With HSE06, we obtain for Ba2 O6 Po1 Ti1 (space group Fm-3m) a magnetic moment of 0.00 μB per atom.
Calculations on Al1 Lu1 Si1 (space group P-6m2) with r²SCAN yield a magnetic moment of 0.00 μB per atom.
With r²SCAN, we obtain for Cs1 Mo1 N4 Nb1 (space group F-43m) a magnetic moment of 0.00 μB per atom.
Calculations on B2 N3 Sc3 (space group Cmmm) with r²SCAN yield a magnetic moment of 0.00 μB per atom.
As measured, Fe2N (ζ, Pbcn) has a saturation moment per atom of 0.033 μB (0 K). Calculations on ε-diiron nitride with r²SCAN (remark: the magnetic order is undecided) yield a magnetic moment of 0.63 μB per atom.
Calculations on Ga2 Li1 Os1 (space group Fm-3m) with r²SCAN yield a magnetic moment of 0.00 μB per atom.
Calculations on Cs3 O4 Sb1 (space group I-43m) with r2SCAN+rVV10 yield a magnetic moment of 0.00 μB per atom.
With r²SCAN, we obtain for Cu2 Sr1 Te2 (space group Pnma) a magnetic moment of 0.00 μB per atom.
With r²SCAN, we obtain for Ho1 In6 Na1 (space group P4/mmm) (remark: 4f moments left out) a magnetic moment of 0.00 μB per atom.
With r2SCAN+D4, we obtain for As1 Mo1 Se1 Te1 (space group P-3m1) a magnetic moment of 0.00 μB per atom.
With r²SCAN, we obtain for magnesium metaniobate (space group P-3) a magnetic moment of 0.00 μB per atom.
With r2SCAN+rVV10, we obtain for CaZn (space group Cmcm) a magnetic moment of 0.00 μB per atom.